wurtzite GaN, K_Ga, charge q = 0, electron spin 1, symmetry ≈ Cs; DD-PBE0 on HSE06 geometries; total gallium spin population: -0.03 electrons; total potassium spin population: 0.08 electrons; total nitrogen spin population: 1.95 electrons
beta-Ga2O3 (space group C2/m), Sr on Ga's site, charge 0, spin 1/2, on the Ga site with 6 O at a mean 2.00 Å, about C1 symmetry; PBEsol on HSE06 geometries (remark: a lower, rearranged state exists); total gallium spin population: -0.01 electrons; total oxygen spin population: 0.99 electrons; total strontium spin population: 0.01 electrons